DD-PBE0 on HSE06 geometries run on monoclinic zirconia, F–C complex (F_{O}–C_{O}), charge 0, spin 1/2, on the O site with 4 Zr at a mean 2.21 Å and the O site with 3 Zr at a mean 2.09 Å, about C1 symmetry, nucleus: Zr with 6 O at 2.07 to 2.33 Å and 1 C at 2.20 Å, 2.2 Å from the atom with the most spin (remark: this charge is never the stable one; the isotropic part is numerically unsure by about 3 MHz; the isotropic part lacks core polarization) finished: isotropic ⁹¹Zr hyperfine coupling a = -5.00 MHz